According to BEEF-vdW, MgZnPbSnTe4 (P2/m) has a V/N of 30.6 Å^3/atom.

According to optB88-vdW, Y4As3Sb (Cmmm) has an average DOS within approximately ±0.4 eV of the Fermi level of 0.131 states/eV per atom.

At the DFT-PBEsol level, the (0001) face of EuHg3 (P63/mmc) (7.6 Å thin film) (remark: not the ground state) shows a mean nearest-neighbour distance of 3.179 angstrom, a height difference between the highest and lowest nuclei in the film of 5.283 angstrom and a smallest interatomic separation of 3.145 angstrom.

According to DFT-PBEsol, a neutral Ag vacancy defect (8-fold site) in FeAg3F7 (Cmmm) (33-atom cell, μ_i = μ_i(pure element)) (remark: not the ground state) has a formation enthalpy of 0.21 eV.

According to DFT-PBEsol, the (10-10) face of CaAu2AgAl2 (P-3m1) (7.7 Å thin film) has an average DOS within approximately ±0.2 eV of the Fermi level of 0.387 states/eV per atom.

According to DFT-r2SCAN, Ta at the Zr position in ZrTiSn (P4/nmm) (sublattice concentration 1/8) has a unit-cell edge length a of 3.996 angstrom, a length of lattice vector c of 7.761 angstrom, an average distance from the dopant site to its 5 nearest neighbors of 2.893 angstrom and an atomic volume change ΔΩ/Ω_0 of -1.447 %.

According to DFT-PBEsol, the (010) face of CsVSSe2 (P-1) (19.7 Å thin film) has a surface energy γ of 0.29 J/m2.

According to DFT-r2SCAN, ZrTi6Sn2Si2 (R3m) has a V/N of 17.7 Å^3/atom.